* SnSbTeSeI (space group P321): HSE06 calculated minimum vertical gap between the valence and conduction bands 0.89 eV
* AlGaMgO₄ (space group P4₁22): HSE06 calculated minimum vertical gap between the valence and conduction bands 5.60 eV
* AlYSr₂O₅ (space group Imma): HSE06 calculated minimum vertical gap between the valence and conduction bands 4.39 eV
* HgCd2ZnO4 (space group P3m1): HSE06 calculated minimum vertical gap between the valence and conduction bands 0.79 eV, calculated E_g^SOC 0.80 eV
* ZnCaS₂ (space group Pna2₁): HSE06 calculated minimum vertical gap between the valence and conduction bands 3.91 eV
* WB₂O₆ (space group P2₁2₁2): r²SCAN+U+rVV10 calculated minimum vertical gap between the valence and conduction bands 3.85 eV
* CuCrP2Se6 (space group C2): HSE06 calculated minimum vertical gap between the valence and conduction bands 1.57 eV
* SmSn2O3Cl (space group P4/nmm): HSE06 (remark: 4f levels left out) calculated minimum vertical gap between the valence and conduction bands 2.52 eV
* BeSiN₂ (space group Pna2₁): HSE06 calculated minimum vertical gap between the valence and conduction bands 6.85 eV
* SnBi₃O₇ (space group C222₁): HSE06 calculated minimum vertical gap between the valence and conduction bands 0.75 eV
* Au₂SrO₄ (space group P4₂/mmc): HSE06 calculated minimum vertical gap between the valence and conduction bands 3.11 eV
* Ta₂Sn₂O₇ (space group Fd-3m): HSE06 calculated minimum vertical gap between the valence and conduction bands 2.43 eV